Computed values

compound	space group	system	method	remark	result
Zr4PtCu	P4/mmm, #123	(110) slab, 9.3 Å thin film	optB88-vdW	-	average DOS within approximately ±0.2 eV of the Fermi level 1.057 states/eV per atom
Al6P5Sb	C2, #5	P_Al^{0} (site 2 of 3), 36-atom simulation cell	r2SCAN meta-GGA	-	average outward displacement of the defect's nearest neighbors 0.036 Å; maximum atomic displacement in the host lattice 0.155 Å
CaMg3Zn	P21/m, #11	-	vdW-DF-cx	doubtful: it relaxed to a cell whose proportions differ from the given one's by over 8%	volume per atom 24.0 Å³ per atom
Zn6Cd2SeTe7	Pmm2, #25	-	DFT (PBEsol)	-	strong-absorption edge at α = 10 × 10⁴ cm⁻¹ 2.191 eV; reflectivity at 589 nm 32.68 %; refractive index n (λ = 589 nm) 3.631; refractive index n (λ = 193 nm) 1.320
Pd2TeSe2S	P21	(100) surface, 12.2 Å film	r2SCAN meta-GGA	-	vacuum work function 4.45 eV
Sc4CSe3	I4/mmm, #139	-	DFT-LDA	-	ΔEf -1.45 eV/atom
SrLaSi3	Cmcm	neutral La-on-Sr antisite, 30-atom cell	r2SCAN meta-GGA	-	average outward displacement of the defect's nearest neighbors -0.031 Å; maximum atomic displacement in the host lattice 0.099 Å
SrScSn	P4/nmm	(100) surface, 4.8 Å film	DFT (PBEsol)	-	vacuum work function 2.78 eV
Nb4Sn3	I4/mmm, #139	-	r2SCAN+SOC	-	average DOS within approximately ±0.4 eV of the Fermi level 0.546 states/eV per atom
CoPt2Ni3	Cm	(010) surface, 3.9 Å film	HSE06 hybrid DFT	doubtful: it includes the strain energy of another functional's geometry	E_surf 1.92 J m-2
U3Si	I4/mcm, #140	-	HSE03	-	average DOS within approximately ±0.2 eV of the Fermi level 1.247 states/eV per atom
LiLuF4	I41/a	(101) surface, 9.2 Å film	DFT (PBEsol)	-	IP 8.02 eV
In5Ga3Te4Se4	Cm, #8	-	rVV10	-	volume per atom 30.2 Å³ per atom
Bi5SbS4Te5	Cm	sheet, 2 layers	rVV10	-	electron affinity (EA) 5.01 eV
fergusonite yttrium niobate	C2/c, #15	substitutional Mn impurity at the Y site, 1 in 4	r2SCAN meta-GGA	-	cell spin magnetic moment 4 μ_B; highest spin magnetic moment among all atomic sites 3.755 μ_B
Fe2Ni3Al3	Amm2, #38	-	PET-OMat-S (machine-learned potential)	-	shear modulus (VRH average) 64.05 GPa; E_VRH 170.3 GPa; maximum phonon frequency at Γ (simulation cell) 370.5 cm^-1; Voigt-Reuss-Hill Poisson ratio ν_VRH 0.329; longitudinal acoustic velocity (polycrystalline average) 6.238 km s⁻¹; S-wave velocity of the polycrystalline material 3.147 km s⁻¹
Zn4S3Te	P-4m2, #115	Al_Zn (next to 4 S), substituted fraction x = 1/16	r2SCAN meta-GGA	-	cell length a 3.984 Å; c lattice constant 11.03 Å; average distance from the dopant site to its 4 nearest neighbors 2.305 Å; relative change in volume per atom 1.152 %
Ca2IrRh3	R-3m, #166	Mn_Ir, substituted fraction x = 1/4	DFT (PBEsol)	-	substitution energy E_sub 0.25 eV
Mg2ScZn	F-43m	neutral Sc-on-Mg antisite (next to 4 Mg and 4 Zn), 32-atom cell, from the pure elements	MACE-MPA-0 (machine-learned potential)	-	E_f -0.04 eV
Hf2Fe3Pt	P63/mmc, #194	Ru_Fe, substituted fraction x = 1/18	MACE-MPA-0 (machine-learned potential)	-	substitution energy E_sub -0.08 eV
ScAu2Zn	Fm-3m	-	r2SCAN meta-GGA	-	calculated band gap 0.00 eV
Mo2SSe2Te	C2/m	sheet, 1 layer	DFT-LDA	-	calculated band gap 1.52 eV
Sc6RuGa2	P-62m, #189	(10-10) slab, 19.8 Å thin film	r2SCAN meta-GGA	-	mean nearest-neighbour (NN) spacing 2.780 Å; film thickness measured between the outermost atomic centers 18.13 Å; smallest interatomic separation 2.596 Å
Pb6Sn2Se7Te	Pm	S substituting for Se (site 4 of 7), 1 in 14	r2SCAN meta-GGA	-	cell length a 10.68 Å; b-axis lattice constant 4.359 Å; c lattice constant 10.85 Å; average distance from the dopant site to its 6 nearest neighbors 3.055 Å; relative change in volume per atom -0.261 %
TaNbC2	P4/nmm, #129	(100) slab, 9.4 Å thin film	r2SCAN+SOC	-	average DOS within approximately ±0.2 eV of the Fermi level 0.350 states/eV per atom
GdZnPO	R-3m, #166	(11-20) slab, 5.8 Å thin film	DFT (PBEsol)	-	IP 4.21 eV
MnHgSe2	R-3m, #166	(11-20) slab, 6.7 Å thin film	DFT (PBEsol)	-	average DOS within approximately ±0.2 eV of the Fermi level 0.506 states/eV per atom; degree of spin polarisation around EF 8.49 %; highest spin magnetic moment among all atomic sites 3.075 μ_B
Y2Pt6Si	C2/m, #12	(110) slab, 9.5 Å thin film	HSE06 hybrid DFT	doubtful: it includes the strain energy of another functional's geometry	E_surf 1.86 J m-2
Rb2AgNbSe4	Fddd, #70	-	DFT (PBEsol)	-	calculated direct band gap 1.807 eV
Ti3C2N	C2/m	Zr substituting for Ti (site 2 of 2), 1 in 15	r2SCAN+D3(BJ)-ATM+SOC	doubtful: it includes the strain energy of another functional's geometry	substitution energy E_sub 0.58 eV
CoPdNi4	P3m1, #156	(11-20) slab, 5.1 Å thin film	HSE06 hybrid DFT	doubtful: the run may have ended in a false, metastable or unconverged electronic or spin state	average DOS within approximately ±0.2 eV of the Fermi level 0.292 states/eV per atom; degree of spin polarisation around EF -27.30 %; highest spin magnetic moment among all atomic sites 2.247 μ_B
Ta3NiS6	P6322, #182	Sn_Ni, substituted fraction x = 1/4	PBEsol+DMFT	-	maximum long-time d-shell magnetic moment in the paramagnetic phase 0.506 μ_B; maximum short-time (τ = 0) d-shell moment 1.093 μ_B